First-principles data

Compound	Space group	Theory	Remark	Formation energy per atom [eV per atom]
Pd₃Al₂Sn₃	R-3m	PBEsol	-	-0.26
PtAuBi₂	P-3m1	RPA@r²SCAN	-	-0.16
InGa₃Al₂N₆	R3	PET-OMat-S (machine-learned potential)	-	-0.72
Ag₃Cd₂AsO₆	C2/m	PBEsol	-	-0.81
MgCu2O3	Cmmm	SCAN+rVV10	doubtful: it includes the strain energy of another functional's geometry	-1.32
Co₅Ni₃Ag₂	Amm2	PBEsol	-	0.26
C₅Cl₂BrI₂N	P2₁/c	vdW-DF3-opt1	-	0.02
W2V2STe7	P3m1	MACE-MPA-0 (machine-learned potential)	doubtful: it includes the strain energy of another functional's geometry	-0.26
CsPbCO₃F	P-6m2	HSE06	-	-1.85
BaCa2CdSi2O8	P-3m1	PBEsol	-	-2.76
Pd₃Mn₇	C2/m	HSE06	doubtful: it includes the strain energy of another functional's geometry	0.10
In₅Al₂N₃As₄	R3m	MS1	doubtful: it includes the strain energy of another functional's geometry	-0.03